Simulation summary

r2SCAN+rVV10 predicts that Li₃AlGeO₅ in Pna2₁ has a G of 52 GPa and a modulus of elasticity of 130 GPa.

r²SCAN predicts that Sc₃FeSi₃ in C2/m has a G of 81 GPa and a modulus of elasticity of 195 GPa.

r²SCAN predicts that HfTi₃C₄ in C2/m has a G of 188 GPa and a modulus of elasticity of 453 GPa.

r²SCAN gives RuNbO₄ in Cmmm a G of 85 GPa and a modulus of elasticity of 229 GPa.

r2SCAN+rVV10 gives rorisite (CaClF) in P4/nmm a G of 33 GPa and a modulus of elasticity of 84 GPa.

r²SCAN predicts that ThRh2In in P63/mmc has a G of 31 GPa and a modulus of elasticity of 86 GPa.

r²SCAN gives CsIOF₄ in Pnma a G of 6 GPa and a modulus of elasticity of 16 GPa.

r²SCAN predicts that Th₂Ge in I4/mcm has a G of 43 GPa and a modulus of elasticity of 111 GPa.

r²SCAN gives Hg2BeTe3 in Cmc21 a G of 20 GPa and a modulus of elasticity of 52 GPa.

r2SCAN+rVV10 predicts that BiAlTeO₆ in P312 has a G of 78 GPa and a modulus of elasticity of 201 GPa.

r²SCAN predicts that V₆PdGe in Pm3̄ has a G of 86 GPa and a modulus of elasticity of 219 GPa.

r2SCAN+rVV10 predicts that indium(III) selenide in P3̄m1 has a G of 18 GPa and a modulus of elasticity of 47 GPa.